First-principles data

With DFT-LDA, we obtain for the (110) surface of VRuGa [I4mm] (10.6 Å film) (remark: doubtful: it includes the strain energy of another functional's geometry) a surface energy σ of 2.1 J/m².
Calculations on a (001)-oriented surface of Hf2RuAu6 [C2/m] (12.4 Å film) with DFT-LDA (remark: doubtful: it includes the strain energy of another functional's geometry) yield a surface energy σ of 2.1 J/m².
Calculations on a (0001)-oriented surface of Zr3NO [R-3] (20.8 Å film) with GGA-PBEsol yield a surface energy σ of 1.8 J/m².
With PET-OMAD-S (machine-learned potential), we obtain for the (010) surface of BaZnInGa2 [Imm2] (11.3 Å film) a surface energy σ of 0.7 J/m².
With GGA-PBEsol, we obtain for a (11-20)-oriented surface of CrTiHfN3 [P3m1] (9.2 Å film) (remark: not the ground state) a surface energy σ of 2.7 J/m².
Calculations on the (111) surface of TbB6 [Pm-3m] (9.4 Å film) with optPBE-vdW (remark: doubtful: it includes the strain energy of another functional's geometry) yield a surface energy σ of 1.6 J/m².
Calculations on a (100)-oriented surface of GdPt2Ge2 [P4/nmm] (8.5 Å film) with HSE06 hybrid DFT (remark: doubtful: it includes the strain energy of another functional's geometry) yield a surface energy σ of 1.1 J/m².
Calculations on a (110)-oriented surface of BaSrSi [F-43m] (5.5 Å film) with GGA-PBEsol yield a surface energy σ of 0.5 J/m².
Calculations on a (001)-oriented surface of FePt2 [I41/amd] (23.0 Å film) with DFT-LDA (remark: doubtful: it includes the strain energy of another functional's geometry) yield a surface energy σ of 3.1 J/m².
With GGA-PBEsol, we obtain for a (11-20)-oriented surface of Pb2O3 [R-3] (8.6 Å film) a surface energy σ of 0.6 J/m².
With r2SCAN+rVV10+SOC, we obtain for a (100)-oriented surface of ordered Mg0.5Hg0.5Te [Pmn21] (6.9 Å film) (remark: doubtful: it includes the strain energy of another functional's geometry) a surface energy σ of 0.4 J/m².
Calculations on a (001)-oriented surface of TaW3Si8 [C2/m] (11.9 Å film) with PET-OMat-S (machine-learned potential) yield a surface energy σ of 2.2 J/m².
Calculations on a (001)-oriented surface of K2TlCl3 [Immm] (20.0 Å film) with HSE06 hybrid DFT yield a surface energy σ of 0.3 J/m².
Calculations on the (010) surface of ScNbO4 [C2/c] (5.2 Å film) with MACE-MPA-0 (machine-learned potential) (remark: doubtful: the cells may differ in a second way, such as a distortion that only some of them made, so their differences needn't come from the stated change) yield a surface energy σ of 0.8 J/m².
With r2SCAN+rVV10, we obtain for the (11-20) surface of MgNi4P2 [R-3m] (3.8 Å film) a surface energy σ of 1.7 J/m².
With r2SCAN+SOC, we obtain for a (101)-oriented surface of MgIn2Se4 [I-42m] (5.2 Å film) (remark: doubtful: it includes the strain energy of another functional's geometry) a surface energy σ of 0.4 J/m².